underdense amorphous InGaZnO4 of density 4.75 g/cm³, In atom (neighbours O at 2.02, 2.06, 2.07 and 2.11 Å; nearest metal Ga at 3.13 Å; 2.48 Å from the defect) at an O vacancy (charge +2; the missing O was bonded to 1 In and 2 Ga; nearest metals In at 2.5 Å, Ga at 2.6 Å, Ga at 2.8 Å, Zn at 3.3 Å and Zn at 3.3 Å) by LAK on r2SCAN geometries (remark: such values missed their lab check, which had only other elements; a learned potential made the glass) -> ¹¹⁵In NMR quadrupolar coupling parameter C_Q 334 MHz, EFG asymmetry parameter η 0.57